Relaxed structures from a DFT study of Re on Si's site at the Frank partial of interstitial type in Si (Fd-3m)

They can include metastable forms and reference structures, such as a clean host or a free molecule. Learned potentials proposed many of the starting structures, and made any amorphous part.

The defect in the dipole's cell (ReSi623, charge -1), relaxed in r2SCAN:
624
Lattice="20.0514 -20.3168 -0.0005 20.2121 20.3168 -0.0013 0 0 15.3992" pbc="T T T"
Si 25.357 -12.4 0.015
Si 25.377 -10.058 0.045
Si 18.658 -9.755 0.019
Si 14.128 -9.149 0.01
Si 20.908 -9.009 0.033
Si 14.144 -6.761 0.044
Re 30.075 0.242 0.003
Si 23.348 5.911 0.049
Si 25.584 6.786 0.024
Si 18.801 9.021 0.031
Si 21.05 9.771 0.011
Si 14.326 12.407 0.019
Si 27.66 -9.532 0.082
Si 27.662 -7.15 0.087
Si 20.939 -6.657 0.065
Si 29.923 -6.575 0.083
Si 23.222 -5.974 0.076
Si 16.38 -5.893 0.063
Si 29.947 -4.195 0.094
Si 23.281 -3.596 0.103
Si 16.396 -3.514 0.109
Si 25.588 -2.92 0.113
Si 11.802 -2.81 0.119
Si 18.677 -2.736 0.111
Si 21.062 2.75 0.104
Si 28.023 2.874 0.066
Si 23.345 3.528 0.089
Si 16.462 3.602 0.124
Si 16.502 5.979 0.087
Si 9.78 6.553 0.121
Si 18.783 6.669 0.065
Si 12.046 7.132 0.105
Si 12.041 9.512 0.083
Si 14.321 10.06 0.05
Si 25.562 -0.503 0.174
Si 18.731 -0.364 0.172
Si 21.011 0.378 0.16
Si 14.173 2.89 0.156
Si 9.757 4.157 0.171
Si 27.793 0.32 0.317
Si 14.18 0.47 0.27
Si 11.915 -0.296 0.425
Si 8.281 -1.337 1.478
Si 31.523 1.473 1.538
Si 5.991 -1.136 1.608
Si 33.608 -1.111 1.655
Si 5.934 1.125 1.665
Si 33.76 1.149 1.725
Si 22.05 18.351 1.748
Si 19.711 -19.146 1.774
Si 6.379 -4.761 1.846
Si 8.499 -3.63 1.844
Si 35.738 -1.932 1.756
Si 3.822 1.952 1.756
Si 37.774 1.98 1.766
Si 22.116 16.009 1.842
Si 19.897 19.158 1.771
Si 24.112 -16.066 1.878
Si 17.553 -15.993 1.859
Si 19.749 -15.205 1.87
Si 26.442 -13.258 1.94
Si 13.112 -13.158 1.886
Si 19.755 -12.873 1.906
Si 15.288 -12.202 1.903
Si 21.99 -12.147 1.922
Si 15.291 -9.851 1.933
Si 10.816 -9.56 1.901
Si 17.518 -9.004 1.948
Si 10.859 -7.183 1.894
Si 33.305 -4.705 1.891
Si 35.604 -4.239 1.879
Si 31.262 3.742 1.881
Si 6.357 4.734 1.9
Si 33.351 4.847 1.869
Si 26.746 6.048 1.95
Si 28.854 7.236 1.899
Si 22.202 9.031 1.938
Si 28.891 9.61 1.899
Si 24.43 9.889 1.917
Si 17.698 12.158 1.918
Si 24.431 12.248 1.887
Si 19.933 12.885 1.898
Si 26.612 13.23 1.87
Si 13.243 13.28 1.938
Si 19.922 15.217 1.861
Si 28.744 -10.449 2.013
Si 22.018 -9.811 1.956
Si 24.293 -9.187 1.973
Si 31.001 -7.506 2.003
Si 24.323 -6.824 2
Si 17.536 -6.645 1.983
Si 26.604 -6.211 2.015
Si 12.984 -6.025 1.973
Si 19.801 -5.875 1.994
Si 26.668 -3.806 2.047
Si 12.973 -3.59 2.034
Si 19.84 -3.511 2.027
Si 22.136 -2.786 2.032
Si 15.238 -2.735 2.041
Si 17.611 2.798 2.05
Si 24.526 2.75 2.007
Si 19.903 3.528 2.026
Si 26.794 3.605 1.985
Si 19.929 5.893 1.991
Si 13.113 6.199 2.033
Si 22.193 6.668 1.97
Si 15.392 6.825 2.009
Si 8.696 7.489 2.031
Si 15.41 9.19 1.975
Si 17.685 9.821 1.953
Si 10.959 10.434 2.008
Si 28.958 -3.217 2.084
Si 22.184 -0.41 2.074
Si 24.472 0.35 2.108
Si 17.586 0.422 2.104
Si 10.793 3.15 2.131
Si 13.075 3.793 2.072
Si 29.1 -0.805 2.234
Si 15.316 -0.341 2.165
Si 10.868 0.713 2.428
Si 8.81 -0.068 3.342
Si 30.945 0.199 3.404
Si 5.007 -1.923 3.556
Si 7.132 1.593 3.587
Si 20.727 -18.347 3.708
Si 32.534 -1.55 3.651
Si 2.848 -1.16 3.664
Si 36.775 -1.142 3.682
Si 2.816 1.153 3.682
Si 36.819 1.173 3.713
Si 34.684 1.962 3.656
Si 18.871 18.359 3.697
Si 20.823 -16.004 3.792
Si 23.041 -15.269 3.807
Si 16.477 -15.215 3.796
Si 23.078 -12.955 3.844
Si 16.443 -12.894 3.826
Si 18.654 -12.092 3.837
Si 11.964 -10.214 3.828
Si 9.709 -6.531 3.809
Si 5.172 -4.212 3.762
Si 9.724 -4.142 3.793
Si 32.251 -3.851 3.828
Si 7.441 3.876 3.822
Si 30.004 4.205 3.803
Si 34.524 4.255 3.79
Si 30.001 6.586 3.818
Si 32.137 7.742 3.812
Si 25.588 9.182 3.845
Si 27.744 10.263 3.823
Si 21.047 12.113 3.825
Si 27.783 12.626 3.802
Si 23.26 12.922 3.808
Si 16.607 12.963 3.841
Si 23.216 15.244 3.771
Si 16.63 15.278 3.803
Si 18.845 16.014 3.783
Si 25.358 -12.399 3.866
Si 25.378 -10.057 3.896
Si 18.661 -9.752 3.871
Si 27.662 -9.53 3.934
Si 14.127 -9.153 3.861
Si 20.909 -9.006 3.884
Si 27.666 -7.149 3.941
Si 14.144 -6.763 3.895
Si 20.939 -6.655 3.916
Si 23.219 -5.97 3.927
Si 16.381 -5.893 3.912
Si 21.067 2.75 3.948
Si 27.961 2.821 3.913
Si 23.352 3.526 3.929
Si 23.348 5.91 3.896
Si 16.503 5.978 3.935
Si 18.783 6.669 3.913
Si 25.582 6.786 3.872
Si 18.802 9.021 3.88
Si 12.042 9.514 3.931
Si 21.05 9.771 3.86
Si 14.323 10.059 3.898
Si 14.329 12.405 3.861
Si 29.935 -6.589 3.954
Si 29.953 -4.206 3.987
Si 23.275 -3.592 3.956
Si 16.398 -3.514 3.957
Si 25.565 -2.888 3.967
Si 11.802 -2.811 3.969
Si 18.681 -2.735 3.957
Si 25.631 -0.465 4.042
Si 18.741 -0.364 4.012
Si 21.028 0.376 3.995
Si 14.174 2.889 4.004
Si 16.462 3.602 3.972
Si 9.756 4.157 4.021
Si 9.779 6.553 3.971
Si 12.045 7.133 3.954
Si 27.94 0.277 4.07
Si 14.18 0.469 4.117
Si 11.915 -0.297 4.273
Si 8.272 -1.337 5.33
Si 31.381 1.381 5.443
Si 5.981 -1.136 5.463
Si 5.927 1.125 5.519
Si 33.668 1.165 5.539
Si 19.733 -19.149 5.645
Si 35.821 -1.938 5.635
Si 33.716 -1.097 5.591
Si 3.812 1.949 5.613
Si 37.804 1.98 5.649
Si 22.047 18.35 5.598
Si 19.893 19.156 5.624
Si 24.109 -16.069 5.73
Si 17.561 -15.993 5.716
Si 19.754 -15.205 5.725
Si 13.091 -13.189 5.737
Si 10.859 -7.185 5.744
Si 6.376 -4.759 5.698
Si 33.327 -4.727 5.749
Si 35.619 -4.242 5.73
Si 8.497 -3.63 5.695
Si 31.205 3.684 5.719
Si 33.321 4.805 5.721
Si 28.85 7.23 5.748
Si 28.891 9.607 5.748
Si 24.428 12.25 5.738
Si 19.934 12.886 5.748
Si 26.61 13.232 5.722
Si 19.925 15.218 5.712
Si 22.118 16.009 5.693
Si 26.441 -13.26 5.79
Si 19.758 -12.873 5.759
Si 15.274 -12.221 5.754
Si 21.992 -12.147 5.773
Si 15.282 -9.865 5.783
Si 22.017 -9.811 5.806
Si 10.815 -9.562 5.751
Si 24.293 -9.186 5.823
Si 17.511 -9.012 5.798
Si 24.32 -6.822 5.849
Si 17.531 -6.651 5.833
Si 12.984 -6.026 5.823
Si 19.794 -5.879 5.844
Si 26.768 3.597 5.832
Si 6.356 4.732 5.75
Si 19.928 5.893 5.839
Si 26.74 6.042 5.798
Si 22.192 6.667 5.818
Si 22.2 9.031 5.787
Si 15.413 9.189 5.824
Si 17.687 9.819 5.803
Si 24.428 9.89 5.768
Si 17.7 12.156 5.767
Si 13.253 13.26 5.79
Si 28.745 -10.452 5.863
Si 31.009 -7.519 5.864
Si 26.6 -6.207 5.866
Si 26.644 -3.798 5.889
Si 12.974 -3.591 5.883
Si 19.832 -3.515 5.877
Si 28.923 -3.163 5.924
Si 22.124 -2.787 5.882
Si 15.238 -2.735 5.889
Si 22.173 -0.41 5.921
Si 24.454 0.345 5.94
Si 17.588 0.422 5.946
Si 24.504 2.745 5.86
Si 17.612 2.798 5.897
Si 19.904 3.528 5.871
Si 13.076 3.791 5.92
Si 13.115 6.196 5.88
Si 15.394 6.824 5.858
Si 8.695 7.486 5.88
Si 10.963 10.424 5.863
Si 15.318 -0.341 6.011
Si 10.794 3.149 5.979
Si 28.866 -0.713 6.158
Si 10.873 0.712 6.275
Si 8.815 -0.068 7.188
Si 30.84 0.072 7.276
Si 4.994 -1.922 7.412
Si 7.139 1.593 7.433
Si 32.519 -1.58 7.512
Si 2.83 -1.162 7.525
Si 2.813 1.151 7.546
Si 34.609 1.942 7.5
Si 20.724 -18.35 7.583
Si 20.823 -16.007 7.647
Si 16.466 -15.228 7.646
Si 5.17 -4.21 7.614
Si 9.726 -4.143 7.642
Si 36.805 -1.14 7.57
Si 36.768 1.174 7.557
Si 34.508 4.239 7.643
Si 23.214 15.246 7.625
Si 18.849 16.014 7.636
Si 18.893 18.359 7.568
Si 23.041 -15.27 7.658
Si 23.077 -12.956 7.695
Si 16.433 -12.905 7.676
Si 25.357 -12.401 7.716
Si 18.646 -12.099 7.687
Si 11.961 -10.222 7.678
Si 25.376 -10.058 7.745
Si 18.655 -9.758 7.72
Si 14.123 -9.158 7.711
Si 20.903 -9.012 7.734
Si 14.141 -6.767 7.744
Si 9.709 -6.531 7.658
Si 32.251 -3.876 7.675
Si 7.442 3.876 7.671
Si 29.974 4.18 7.655
Si 23.344 5.909 7.746
Si 29.996 6.57 7.666
Si 25.579 6.784 7.722
Si 32.13 7.731 7.663
Si 18.801 9.021 7.732
Si 25.588 9.18 7.694
Si 21.05 9.771 7.711
Si 14.326 10.052 7.748
Si 27.744 10.26 7.672
Si 21.044 12.114 7.678
Si 14.337 12.397 7.716
Si 27.784 12.624 7.65
Si 23.257 12.923 7.66
Si 16.613 12.96 7.693
Si 16.636 15.275 7.658
Si 27.661 -9.532 7.783
Si 27.66 -7.15 7.788
Si 20.932 -6.66 7.765
Si 29.925 -6.576 7.792
Si 23.211 -5.975 7.777
Si 16.378 -5.896 7.762
Si 29.941 -4.179 7.819
Si 23.258 -3.598 7.806
Si 16.394 -3.516 7.807
Si 25.544 -2.892 7.818
Si 11.804 -2.81 7.818
Si 18.674 -2.738 7.806
Si 21.008 0.376 7.839
Si 21.057 2.749 7.798
Si 27.912 2.82 7.779
Si 23.338 3.527 7.78
Si 16.465 3.602 7.822
Si 16.503 5.98 7.786
Si 9.78 6.551 7.82
Si 18.784 6.669 7.764
Si 12.049 7.123 7.802
Si 12.048 9.499 7.778
Si 25.54 -0.468 7.909
Si 18.729 -0.365 7.86
Si 14.176 2.89 7.854
Si 9.757 4.155 7.87
Si 27.804 0.29 8.005
Si 14.184 0.47 7.966
Si 11.919 -0.297 8.122
Si 8.28 -1.337 9.175
Si 5.991 -1.136 9.307
Si 31.307 1.326 9.302
Si 5.943 1.125 9.367
Si 33.604 1.151 9.403
Si 19.683 -19.149 9.502
Si 6.378 -4.76 9.546
Si 8.499 -3.63 9.543
Si 35.792 -1.935 9.499
Si 33.677 -1.11 9.468
Si 3.832 1.951 9.46
Si 37.736 1.969 9.513
Si 22.114 16.01 9.547
Si 22.031 18.353 9.468
Si 19.871 19.156 9.509
Si 24.113 -16.067 9.579
Si 17.548 -16.002 9.569
Si 19.745 -15.211 9.574
Si 26.443 -13.26 9.639
Si 13.082 -13.205 9.587
Si 19.75 -12.879 9.608
Si 15.265 -12.23 9.603
Si 21.986 -12.152 9.622
Si 15.278 -9.872 9.633
Si 10.813 -9.565 9.6
Si 17.507 -9.018 9.648
Si 10.859 -7.187 9.592
Si 33.33 -4.735 9.603
Si 35.618 -4.242 9.58
Si 31.185 3.645 9.56
Si 6.359 4.732 9.6
Si 33.303 4.784 9.572
Si 28.851 7.219 9.6
Si 22.2 9.03 9.638
Si 28.892 9.599 9.596
Si 24.428 9.889 9.617
Si 17.697 12.159 9.625
Si 24.429 12.248 9.586
Si 19.931 12.887 9.603
Si 26.61 13.232 9.569
Si 13.254 13.254 9.64
Si 19.92 15.22 9.57
Si 28.745 -10.454 9.711
Si 22.012 -9.816 9.655
Si 24.288 -9.192 9.672
Si 31.012 -7.535 9.69
Si 24.313 -6.829 9.698
Si 17.526 -6.656 9.683
Si 26.593 -6.216 9.715
Si 12.983 -6.027 9.672
Si 19.789 -5.884 9.694
Si 26.632 -3.808 9.732
Si 12.974 -3.591 9.733
Si 19.824 -3.52 9.728
Si 22.111 -2.791 9.733
Si 15.238 -2.735 9.74
Si 24.484 2.746 9.714
Si 17.612 2.798 9.75
Si 19.904 3.527 9.725
Si 26.745 3.604 9.698
Si 19.928 5.892 9.691
Si 26.733 6.045 9.652
Si 13.115 6.196 9.733
Si 22.192 6.666 9.67
Si 15.394 6.826 9.71
Si 8.696 7.485 9.729
Si 15.411 9.192 9.68
Si 17.686 9.821 9.656
Si 10.965 10.413 9.699
Si 28.911 -3.179 9.766
Si 22.129 -0.413 9.774
Si 24.386 0.348 9.798
Si 17.588 0.421 9.8
Si 10.795 3.149 9.829
Si 13.077 3.791 9.771
Si 15.318 -0.341 9.863
Si 28.816 -0.733 9.999
Si 10.875 0.712 10.124
Si 8.818 -0.071 11.037
Si 30.753 0.066 11.213
Si 5.013 -1.924 11.255
Si 7.145 1.593 11.286
Si 20.735 -18.347 11.409
Si 32.464 -1.569 11.395
Si 2.855 -1.16 11.367
Si 2.823 1.152 11.381
Si 36.686 1.169 11.429
Si 34.5 1.912 11.4
Si 18.826 18.364 11.442
Si 20.824 -16.006 11.493
Si 23.042 -15.27 11.506
Si 16.45 -15.237 11.494
Si 23.077 -12.957 11.543
Si 16.425 -12.912 11.525
Si 18.639 -12.105 11.536
Si 11.962 -10.223 11.525
Si 9.709 -6.531 11.506
Si 5.173 -4.213 11.463
Si 9.726 -4.142 11.491
Si 32.253 -3.877 11.52
Si 36.714 -1.146 11.469
Si 7.444 3.877 11.521
Si 29.982 4.159 11.508
Si 34.491 4.218 11.494
Si 30.003 6.556 11.513
Si 32.128 7.731 11.512
Si 25.587 9.182 11.545
Si 27.744 10.261 11.518
Si 21.047 12.112 11.527
Si 27.784 12.624 11.497
Si 23.26 12.921 11.509
Si 16.603 12.968 11.549
Si 23.216 15.243 11.473
Si 16.622 15.284 11.519
Si 18.836 16.018 11.492
Si 25.356 -12.403 11.564
Si 25.374 -10.062 11.594
Si 18.651 -9.763 11.57
Si 27.658 -9.538 11.632
Si 14.123 -9.158 11.56
Si 20.9 -9.016 11.583
Si 27.661 -7.16 11.633
Si 14.141 -6.767 11.594
Si 20.928 -6.665 11.615
Si 29.934 -6.627 11.616
Si 23.207 -5.981 11.626
Si 16.378 -5.896 11.612
Si 29.958 -4.259 11.616
Si 27.91 2.802 11.621
Si 23.342 3.529 11.642
Si 23.345 5.911 11.6
Si 16.503 5.979 11.637
Si 18.784 6.668 11.614
Si 25.579 6.788 11.577
Si 18.801 9.02 11.582
Si 12.043 9.51 11.631
Si 21.05 9.77 11.561
Si 14.322 10.063 11.604
Si 14.325 12.411 11.58
Si 23.251 -3.606 11.654
Si 16.394 -3.516 11.659
Si 25.534 -2.903 11.662
Si 11.803 -2.81 11.668
Si 18.675 -2.738 11.66
Si 25.488 -0.485 11.737
Si 18.727 -0.365 11.719
Si 21.004 0.377 11.705
Si 21.059 2.75 11.656
Si 14.175 2.889 11.705
Si 16.463 3.602 11.673
Si 9.759 4.157 11.72
Si 9.781 6.552 11.67
Si 12.047 7.131 11.653
Si 27.73 0.259 11.815
Si 14.183 0.47 11.818
Si 11.918 -0.296 11.973
Si 8.284 -1.338 13.027
Si 5.994 -1.136 13.157
Si 5.939 1.125 13.215
Si 19.714 -19.149 13.325
Si 33.439 1.136 13.301
Si 3.826 1.951 13.305
Si 37.777 1.976 13.319
Si 22.053 18.349 13.299
Si 19.902 19.156 13.33
Si 24.113 -16.067 13.428
Si 17.554 -15.997 13.41
Si 19.749 -15.205 13.42
Si 13.081 -13.2 13.436
Si 10.815 -9.561 13.447
Si 10.859 -7.185 13.441
Si 6.379 -4.762 13.396
Si 35.59 -4.228 13.438
Si 8.5 -3.631 13.394
Si 35.635 -1.911 13.395
Si 31.094 1.254 13.428
Si 31.188 3.617 13.415
Si 6.358 4.733 13.45
Si 33.292 4.79 13.416
Si 28.858 7.227 13.442
Si 28.893 9.604 13.44
Si 24.43 12.248 13.437
Si 19.932 12.885 13.449
Si 26.612 13.23 13.419
Si 19.921 15.218 13.415
Si 22.116 16.007 13.393
Si 26.442 -13.26 13.489
Si 19.755 -12.874 13.455
Si 15.264 -12.226 13.452
Si 21.99 -12.147 13.471
Si 15.279 -9.868 13.482
Si 22.018 -9.81 13.505
Si 24.295 -9.186 13.521
Si 17.508 -9.015 13.498
Si 24.326 -6.82 13.544
Si 17.529 -6.654 13.533
Si 12.984 -6.025 13.522
Si 19.793 -5.882 13.545
Si 33.296 -4.695 13.485
Si 28.986 -3.22 13.517
Si 33.465 -1.122 13.452
Si 26.782 3.605 13.549
Si 19.928 5.893 13.542
Si 26.745 6.046 13.5
Si 22.192 6.668 13.522
Si 22.201 9.031 13.488
Si 15.41 9.191 13.528
Si 17.686 9.82 13.504
Si 24.429 9.89 13.468
Si 17.698 12.157 13.471
Si 13.237 13.286 13.505
Si 28.744 -10.453 13.562
Si 31.001 -7.52 13.556
Si 26.61 -6.205 13.56
Si 26.672 -3.792 13.56
Si 12.973 -3.591 13.583
Si 19.83 -3.517 13.581
Si 22.122 -2.791 13.587
Si 15.237 -2.735 13.591
Si 29.06 -0.782 13.565
Si 22.144 -0.413 13.639
Si 17.61 2.798 13.601
Si 24.511 2.751 13.572
Si 19.901 3.528 13.578
Si 13.076 3.793 13.621
Si 13.114 6.199 13.583
Si 15.393 6.826 13.559
Si 8.695 7.486 13.579
Si 10.96 10.425 13.558
Si 15.315 -0.34 13.716
Si 17.585 0.422 13.655
Si 24.41 0.352 13.651
Si 10.794 3.151 13.68
Si 10.873 0.714 13.976
Si 8.816 -0.068 14.889
Si 5.01 -1.924 15.105
Si 7.14 1.594 15.134
Si 2.851 -1.16 15.213
Si 2.819 1.153 15.229
Si 36.76 1.173 15.227
Si 34.599 1.936 15.157
Si 20.731 -18.346 15.253
Si 20.823 -16.004 15.34
Si 16.461 -15.226 15.337
Si 5.172 -4.212 15.311
Si 9.726 -4.143 15.342
Si 32.016 -1.373 15.328
Si 36.78 -1.143 15.251
Si 34.506 4.234 15.327
Si 27.786 12.622 15.348
Si 23.216 15.244 15.322
Si 18.838 16.013 15.335
Si 18.874 18.356 15.252
Si 23.041 -15.268 15.355
Si 23.078 -12.955 15.393
Si 16.435 -12.902 15.371
Si 18.647 -12.097 15.384
Si 11.967 -10.207 15.375
Si 9.71 -6.532 15.357
Si 32.231 -3.749 15.396
Si 7.442 3.877 15.371
Si 30.044 4.241 15.362
Si 30.014 6.608 15.367
Si 32.143 7.754 15.363
Si 25.59 9.181 15.394
Si 27.747 10.258 15.368
Si 21.047 12.113 15.376
Si 23.26 12.922 15.358
Si 16.605 12.965 15.391
Si 16.621 15.28 15.356
